| formula | space group | method | effective mass of electrons [m_e] |
|---|---|---|---|
| SnZrO3 | Amm2 | TASK | 0.39 |